First-principles data

formula & space group & system & theory & remark & metastable (2-/1-) thermodynamic transition level above the valence band edge [eV] & metastable (2-/1-) thermodynamic transition level below the conduction band edge [eV] & metastable (3-/2-) thermodynamic transition level above the valence band edge [eV] & metastable (3-/2-) thermodynamic transition level below the conduction band edge [eV] \\
\hline
monoclinic HfO$_2$ & P2$_1$/c, #14 & defect pair of a silicon-on-hafnium substitution and a hafnium vacancy (SiHf–VHf) & HSE06 & Si_Hf–v_Hf can rearrange into a lower defect & 1.65 & 4.04 & 1.43 & 4.26 \\